First-principles data

trigonal HfTaSe4 (P-3m1) by rev-vdW-DF2 => average DOS within approximately ±0.4 eV of the Fermi level 0.360 states/eV per atom
WTiC2 (P-6m2), neutral Ti vacancy, 32-atom cell by r2SCAN => average DOS within approximately ±0.4 eV of the Fermi level 0.316 states/eV per atom
Cr3Si-type Nb3Rh by PBE => average DOS within approximately ±0.4 eV of the Fermi level 0.917 states/eV per atom
tetragonal KO3 (I4/mcm), Rb substituting for K (site 2 of 2), 1 in 8 by PBE (remark: doubtful) => average DOS within approximately ±0.4 eV of the Fermi level 0.664 states/eV per atom
trigonal Ti3CrFe4S8 (P-3m1) by PBE => average DOS within approximately ±0.4 eV of the Fermi level 0.742 states/eV per atom, degree of spin polarisation around E_F -55.88 %, maximum site-projected spin moment 2.668 μ_B
cubic PtPdSi (F-43m) by rev-vdW-DF2 => average DOS within approximately ±0.4 eV of the Fermi level 0.391 states/eV per atom
monoclinic Ta4NbC5 (C2/m) by PBEsol => average DOS within approximately ±0.4 eV of the Fermi level 0.322 states/eV per atom
L12 AgAu3 (Pm-3m), Li substituting for Ag, 1 in 8 by PBEsol => average DOS within approximately ±0.4 eV of the Fermi level 0.289 states/eV per atom
CoNi3Si8 (Pm-3m), Al substituting for Ni, 1 in 6 by PBEsol => average DOS within approximately ±0.4 eV of the Fermi level 0.291 states/eV per atom
Ta3NiSi4 (Pm), As substituting for Si (next to 2 Ni, 3 Si and 4 Ta), 25% As by r2SCAN => average DOS within approximately ±0.4 eV of the Fermi level 0.424 states/eV per atom
delta-TiH2 (Fm-3m), neutral C interstitial, 48-atom cell by PBEsol => average DOS within approximately ±0.4 eV of the Fermi level 0.450 states/eV per atom
B2 YZn by PBEsol => average DOS within approximately ±0.4 eV of the Fermi level 0.905 states/eV per atom
rhombohedral Sn4GeSi3 (R3m), under +1% of biaxial strain in the (0001) plane by revPBE => average DOS within approximately ±0.4 eV of the Fermi level 0.190 states/eV per atom
trigonal SrInAl2Sb (P3m1), Sn substituting for In, 25% Sn by PBE => average DOS within approximately ±0.4 eV of the Fermi level 0.318 states/eV per atom
monoclinic P2SeS2 (Cm) by optB86b-vdW (remark: doubtful) => average DOS within approximately ±0.4 eV of the Fermi level 0.100 states/eV per atom
trigonal NbSn3S6Se2 (P-3m1), I substituting for Se, 1 in 6 by optB88-vdW => average DOS within approximately ±0.4 eV of the Fermi level 0.297 states/eV per atom
hexagonal NaIn2 (P6/mmm), neutral B interstitial, 36-atom cell by r2SCAN => average DOS within approximately ±0.4 eV of the Fermi level 0.370 states/eV per atom
delta′-NbN (P63/mmc) by r2SCAN+rVV10 => average DOS within approximately ±0.4 eV of the Fermi level 0.180 states/eV per atom
monoclinic Hf2Nb4B3C2 (C2) by r2SCAN => average DOS within approximately ±0.4 eV of the Fermi level 0.337 states/eV per atom
trigonal TiTaNbC3 (P3m1), neutral Ti on the Nb site, 24-atom cell by revPBE => average DOS within approximately ±0.4 eV of the Fermi level 0.317 states/eV per atom
YCI, sheet by r2SCAN => average DOS within approximately ±0.4 eV of the Fermi level 0.239 states/eV per atom
VWN2 (Imm2) by LDA => average DOS within approximately ±0.4 eV of the Fermi level 0.477 states/eV per atom
face-centered cubic Ti, substitutional Mn atom, 1 in 27 by PBEsol => average DOS within approximately ±0.4 eV of the Fermi level 1.624 states/eV per atom, degree of spin polarisation around E_F -0.62 %, cell spin magnetic moment 2.637 μ_B, maximum site-projected spin moment 2.855 μ_B
monoclinic Hf2TiSe6 (C2/m), neutral Ti on the Hf site, 27-atom cell by r2SCAN+D3(BJ) => average DOS within approximately ±0.4 eV of the Fermi level 0.155 states/eV per atom